DFT results

monoclinic Ti2CdI4 (space group No. 12) by HSE06 -> calculated lowest direct bandgap 0.333 eV
rhombohedral Na2SrBe2F8 (space group No. 166) by r²SCAN -> calculated lowest direct bandgap 8.146 eV
MgCl2, two-dimensional structure, ε_biax = -0.5% in plane by evGW0@r²SCAN (remark: doubtful) -> calculated lowest direct bandgap 10.32 eV
C4H4Cl2HgN2O (space group P21/c), at 6 GPa by HSE06+D3 -> calculated lowest direct bandgap 4.100 eV, hole eff. mass (directional harmonic avg.) 4.277 m_0